First-principles data

When a (101)-oriented surface of tetragonal Zn2SiO4 (zinc orthosilicate) (I-42m, no. 121) (12.1 Å thick film) is calculated with SCAN, the conduction band minimum below the vacuum level is 4.13 eV.
When Sb_Ta (13-fold site) in tetragonal Ta2Se (P4/nmm, no. 129) (dopant: Sb, 6.25%) is calculated with r2SCAN+D3(BJ) (remark: doubtful: the average over energy may be far from the value at the Fermi level itself, and can even change the other way), the density of states within about 0.4 eV of the Fermi energy is 0.427 states/eV per atom.
When a (100)-oriented surface of monoclinic Sr2CaZn9 (C2/m, no. 12) (13.5 Å thick film) is calculated with HSE06, the calculated band gap is 0.00 eV.
We ran PBEsol on tetragonal TiV3Ru8Ni4 (I4/mmm, no. 139) and found that its formation energy is -0.20 eV/atom.
When orthorhombic Ti3VS8 (Immm, no. 71) is calculated with HSE06, the density of states within about 0.4 eV of the Fermi energy is 0.103 states/eV per atom, the spin polarisation in the vicinity of the Fermi level is 66.02 % and the highest spin moment of any atom is 1.173 μB.
When I_Te in tetragonal Ni5InTe (P4/mmm, no. 123) (1-in-4 replacement) is calculated with r2SCAN, the lattice constant a is 3.720 Å, the unit-cell edge length c is 7.101 Å, the average distance from the impurity site to the 8 nearest atoms is 2.557 Å and the lattice volume change on a per-atom basis is 0.528 %.
When Zn_Ni (12-fold site) in tetragonal Ni7As2Te (I4/mmm, no. 139) (dopant: Zn, 14.3%) is calculated with LDA+SOC, the density of states within about 0.4 eV of the Fermi energy is 0.721 states/eV per atom.
We ran HSE06 on P substituting for O (site 5 of 5) in U3H2O10 (P-1) (1 in 20) (remark: doubtful) and found that its calculated largest gap near EF is 1.530 eV.
When Va_C^{0} (next to 2 C) in monoclinic YC2 (yttrium dicarbide) (C2/m, no. 12) (24-site supercell, μ_Y at the Y-rich limit) is calculated with r2SCAN, the E_form is 0.81 eV.
We ran r2SCAN+D3(BJ) on a free-standing 2D crystal of monoclinic TaSn3S6Se2 (Pm, no. 6) (2 layers thick) and found that its density of states within about 0.2 eV of the Fermi energy is 0.144 states/eV per atom.
When Ti2GaN (R3m) is calculated with BEEF-vdW, the density of states within about 0.2 eV of the Fermi energy is 0.481 states/eV per atom and the mean carrier speed at the Fermi energy is 3.258 10⁵ m/s.
When TaW3S5Se3 (Cm) is calculated with r2SCAN+SOC, the density of states within about 0.4 eV of the Fermi energy is 0.234 states/eV per atom.
We ran HSE06 on Ga_Pt in rhombohedral Sr3CoPtO6 (R-3c, no. 167) (1-in-4 replacement) (remark: doubtful) and found that its calculated largest gap near EF is 1.639 eV.
We ran r2SCAN+D3(BJ) on monoclinic HfTiSnS6 (Cm, no. 8) and found that its formation energy is -1.31 eV/atom.
When a (110)-oriented surface of orthorhombic HfTaW2Si2 (Fmm2, no. 42) (8.7 Å thick film) is calculated with HSE06, the calculated band gap is 0.00 eV.
We ran r2SCAN on K_La in tetragonal CaLaSe2 (P4/mmm, no. 123) (dopant: K, 12.5%) and found that its density of states within about 0.4 eV of the Fermi energy is 0.309 states/eV per atom.
When a (11-20)-oriented surface of trigonal RuRhCoAl (P3m1, no. 156) (5.4 Å thick film) is calculated with PBEsol, the net spin moment is 0.59 μB per atom.
When a (110)-oriented surface of tetragonal NbCo3Al2 (P4/mmm, no. 123) (7.8 Å thick film) is calculated with PBEsol, the E_vac − EF is 4.62 eV.
We ran r2SCAN on a (10-10)-oriented surface of hexagonal TiCu2 (P6_3/mmc, no. 194) (8.3 Å thick film) and found that its average distance from each atom to its closest neighbor is 2.500 Å, its slab thickness between the outermost nuclei is 7.050 Å and its shortest interatomic distance is 2.342 Å.
When orthorhombic FeMo5Co (Amm2, no. 38) is calculated with r2SCAN (remark: doubtful: the cell and its end members may not have kept one structure), the energy relative to the composition-weighted average of Fe6Co and Mo6Co in their I4/mmm forms is 110.6 meV atom⁻¹.
We ran r2SCAN on tetragonal Mn2Ga3 (P4/m, no. 83) and found that its density of states within about 0.2 eV of the Fermi energy is 0.435 states/eV per atom, its spin polarisation in the vicinity of the Fermi level is -14.37 % and its highest spin moment of any atom is 3.356 μB.
We ran r2SCAN on a (11-20)-oriented surface of rhombohedral Ca4Ag2ZnGa (R-3m, no. 166) (5.1 Å thick film) and found that its E_vac − EF is 2.87 eV.
When a (010)-oriented surface of orthorhombic LaCoC2 (Amm2, no. 38) (11.3 Å thick film) is calculated with LDA, the E_vac − EF is 3.48 eV.
When the (11-20) surface of GeSi6C (R3m) (7.4 Å film) is calculated with HSE06, the E_vac − E_VBM is 5.17 eV.